| crystal | theory | calculated band-gap energy [eV] |
|---|---|---|
| scheelite-type hafnium germanate | r²SCAN | 4.9 |